Hf$_{3}$In$_{4}$ (space group P4/mbm, #127) by HSE12 -> density of states N(E) averaged over approximately E$_{F}$ ± 0.4 eV 0.453 states/eV per atom